Computed values

Within PET-OMat-S (machine-learned potential), Fe2PtPd (#139) is found to have a lowest zone-center optical phonon frequency (negative if imaginary) of 126.0 cm⁻¹.
Within PET-OMat-S (machine-learned potential), TiPdSi2 (Pmc21) is found to have a lowest zone-center optical phonon frequency (negative if imaginary) of 88.79 cm⁻¹.
CoAl2 (#139) was studied in DFT-PBEsol, where its lowest zone-center optical phonon frequency (negative if imaginary) equals 232.9 cm⁻¹.
CoCu (#194) was studied in SevenNet-0 (machine-learned potential), where its lowest zone-center optical phonon frequency (negative if imaginary) equals 72.23 cm⁻¹.
Within DFT-PBE, Sr2HfZrO6 (I4/m) is found to have a lowest zone-center optical phonon frequency (negative if imaginary) of -82.55 cm⁻¹, an average ε∞ of 4.492, a directionally averaged long-wavelength refractive index of 2.119 and a birefringence (ne − no) of 0.031.
MoGeSi (#65) was studied in MACE-MPA-0 (machine-learned potential), where its lowest zone-center optical phonon frequency (negative if imaginary) equals 157.4 cm⁻¹.
Zn3STe2 (#119) was studied in DFT-PBE, where its lowest zone-center optical phonon frequency (negative if imaginary) equals 51.11 cm⁻¹.
TaNbC (P3m1) was studied in DFT-PBE, where its lowest zone-center optical phonon frequency (negative if imaginary) equals 145.1 cm⁻¹.
CoAg (P-6m2) was studied in DFT-PBE, where its lowest zone-center optical phonon frequency (negative if imaginary) equals 89.18 cm⁻¹.
Within EAM (force field), W6Mo (#148) is found to have a lowest zone-center optical phonon frequency (negative if imaginary) of 126.7 cm⁻¹.
Within MACE-MPA-0 (machine-learned potential), VCoNiSi3 (R3m) is found to have a lowest zone-center optical phonon frequency (negative if imaginary) of 112.9 cm⁻¹.
BiSbSTe2 (#160) was studied in PET-OMat-S+D3(BJ) (machine-learned potential), where its lowest zone-center optical phonon frequency (negative if imaginary) equals 41.80 cm⁻¹.
AgCuCl2 (#156) was studied in DFT-PBE, where its lowest zone-center optical phonon frequency (negative if imaginary) equals 28.12 cm⁻¹.
In5P4As (I-4m2) was studied in MACE-MPA-0 (machine-learned potential), where its lowest zone-center optical phonon frequency (negative if imaginary) equals 50.18 cm⁻¹.
AgCuBr2 (#160) was studied in DFT-PBE, where its lowest zone-center optical phonon frequency (negative if imaginary) equals 21.74 cm⁻¹.
Within DFT (LDA), Hg2AsI (#160) is found to have a lowest zone-center optical phonon frequency (negative if imaginary) of 17.58 cm⁻¹.
Ni2InSb (#31) was studied in PET-OMat-S (machine-learned potential), where its lowest zone-center optical phonon frequency (negative if imaginary) equals 76.98 cm⁻¹.
Within DFT-PBEsol, PdSeS (#14) is found to have a lowest zone-center optical phonon frequency (negative if imaginary) of 31.65 cm⁻¹.
AgCuAl2 (#187) was studied in SevenNet-0 (machine-learned potential), where its lowest zone-center optical phonon frequency (negative if imaginary) equals 56.95 cm⁻¹.
Within DFT-PBEsol, In2Ga3Sb5 (#44) is found to have a lowest zone-center optical phonon frequency (negative if imaginary) of 31.41 cm⁻¹.
PtNi2Cu2Al5 (#156) was studied in EAM (force field), where its lowest zone-center optical phonon frequency (negative if imaginary) equals 52.82 cm⁻¹.
Within DFT-PBEsol, Nb5CN4 (#87) is found to have a lowest zone-center optical phonon frequency (negative if imaginary) of 89.03 cm⁻¹.
L10 PdNi (P4/mmm) was studied in MEAM (force field), where its lowest zone-center optical phonon frequency (negative if imaginary) equals 172.2 cm⁻¹.
Within bond-order (force field), Cd5SeTe4 (R3m) is found to have a lowest zone-center optical phonon frequency (negative if imaginary) of 27.73 cm⁻¹.
Within DFT-PBE, Ag2ZnSnO4 (#12) is found to have a lowest zone-center optical phonon frequency (negative if imaginary) of 64.72 cm⁻¹.
FePd (R-3m) was studied in SevenNet-l3i5 (machine-learned potential), where its lowest zone-center optical phonon frequency (negative if imaginary) equals 102.6 cm⁻¹.
Within MACE-MPA-0 (machine-learned potential), Mn2FeSn (#40) is found to have a lowest zone-center optical phonon frequency (negative if imaginary) of 80.50 cm⁻¹.
VWN2 (#44) was studied in DFT-PBEsol, where its lowest zone-center optical phonon frequency (negative if imaginary) equals 246.5 cm⁻¹.
CdSiCTe (#160) was studied in DFT-PBEsol, where its lowest zone-center optical phonon frequency (negative if imaginary) equals 65.93 cm⁻¹.
Within PET-OMat-S (machine-learned potential), RuCoCu2 (P3m1) is found to have a lowest zone-center optical phonon frequency (negative if imaginary) of 85.24 cm⁻¹.
WMoC (#119) was studied in PET-MAD-S 1.6 (machine-learned potential), where its lowest zone-center optical phonon frequency (negative if imaginary) equals 109.7 cm⁻¹.
Within DFT-PBE, CoNi4Al5 (#83) is found to have a lowest zone-center optical phonon frequency (negative if imaginary) of 118.7 cm⁻¹.